amorphous HfO$_{2}$ with 6.7 OH/nm², reaction O-H* + ZnEt2 → O-ZnEt* + C2H6 (ZnEt2 = diethylzinc) at a full inhibitor layer of butanethiol (bound by BuSH + OH* → C4H9S* + H2O; 3.3 per nm²), 1.19 nm² cell, gas at 10 Pa; transition-state theory on ωB97M-V//r2SCAN+rVV10 (remark: not checked against measurements; one patch of a glass that a learned potential made; with estimated vibrations); log10 of the net rate per site in s⁻¹, ignoring competing reactions (150 °C) 1.3; log10 of the net rate per site in s⁻¹, ignoring competing reactions (250 °C) 0.8; log10 of the net rate per site in s⁻¹, ignoring competing reactions (350 °C) 0.5